* HfW$_{2}$O$_{8}$ (hafnium tungstate) (C2): r2SCANh theoretical bandgap energy 4.22 eV